Zn segregated at the Σ5 (210)[001] symmetric tilt grain boundary in bcc Mo, one impurity atom per 0.89 nm² by DFT-PBEsol (remark: only its sign in r2SCAN was checked against measurements) -> Rice-Wang change in the work of separation per solute atom (negative if embrittling) (solute at its most stable site on either fracture surface) -1.30 eV